Computed values

(0001)-oriented wurtzite-phase ZnO, surface-hydroxylated to 5.6 bridging OH groups/nm², Sn atom (in C7H19N2Sn; bonded to 2 N and C, and to 2 O of the surface) of the adsorbed product of the step O-H* + Sn(iPr)(NMe2)3 → O-Sn(iPr)(NMe2)2* + HNMe2, at a coverage of 0.92/nm²; PBEsol ΔSCF on r2SCAN+rVV10 geometries (remark: its lab check passed, but had no case like this; the slab has an unscreened polarization field; the slab's own field lowers the top's lines by roughly 0.2 eV against the substrate's; its calibration, in a metal, may not carry over; the product may have lower forms); Sn 3d5/2 BE (vs. E$_{vac}$ of the adsorbate-free surface, one-point calibration to experiment) 489.29 eV